{"formula": "alpha-Ge", "case": "S-vacancy complex, at the measured lattice, charge 0, atom: S with 3 Ge at 2.42 Å, part of the defect", "xc": "PBEsol ΔSCF on r2SCAN geometries", "remark": "such values missed their lab check, which had only other elements; the ground state's spin is unsure; one k-point can split like atoms by about 0.3 eV; less sure, as charge may have moved towards the hole", "S 2p core-level binding energy shift relative to substitutional S on the Ge site in charge state 0 [eV]": 0.26}
{"formula": "β-Ga2O3", "sg": "C2/m", "case": "Mg on Ga's site next to S on O's site, charge +1, on the Ga site with 6 O at 1.94 to 2.07 Å and the O site with 3 Ga at 1.84 to 1.94 Å, atom: S with 1 O at 1.70 Å, 2 Ga at 2.24 to 2.38 Å and 1 Mg at 2.68 Å, part of the defect", "xc": "HSE06 ΔSCF on r2SCAN geometries", "remark": "such values missed their lab check, which had only other elements", "S 2p core-level binding energy shift relative to substitutional S on the O site in charge state 0 [eV]": 2.72}
{"formula": "cubic ZnS", "case": "Cl-on-S substitution next to an Ag-on-Zn substitution, charge 0, atom: S with 3 Zn at 2.28 to 2.30 Å and 1 Ag at 2.44 Å, 2.4 Å from the defect", "xc": "r2SCAN ΔSCF", "remark": "such values missed their lab check, which had only other elements", "ΔBE(S 2p) vs. defect-free bulk [eV]": -0.42, "initial-state contribution to the S 2p core-level shift relative to the perfect crystal [eV]": -0.42, "screening contribution to the S 2p binding-energy shift with respect to the pristine crystal [eV]": 0.00}
{"formula": "2H-MoS2", "case": "vacant S site next to a Ta-on-Mo substitution, 2H polytype, at the measured lattice, charge -1, atom: S with 2 Mo at 2.38 Å and 1 Ta at 2.41 Å, 2.4 Å from the defect", "xc": "r2SCAN ΔSCF", "remark": "such values missed their lab check, which had only other elements", "ΔBE(S 2p) vs. defect-free bulk [eV]": -0.68, "initial-state contribution to the S 2p core-level shift relative to the perfect crystal [eV]": -0.79, "screening contribution to the S 2p binding-energy shift with respect to the pristine crystal [eV]": 0.11}